| formula | case | theory | remark | isotropic ¹⁷⁷Hf hyperfine coupling a [MHz] | axial ¹⁷⁷Hf hyperfine coupling b (A∥ = a + 2b) [MHz] |
|---|---|---|---|---|---|
| baddeleyite-type HfO2 | barium substituting for hafnium neighboring a copper interstitial (Ba_Hf–Cu_i), charge +1, spin 1, about C1 symmetry, nucleus: Hf with 7 O at 2.03 to 2.37 Å, 3.35 Å from the atom with the most spin | DD-PBE0 on HSE06 geometries | hardly checked against measurements for such a metal; the isotropic part lacks core polarization | -11.3 | 0.29 |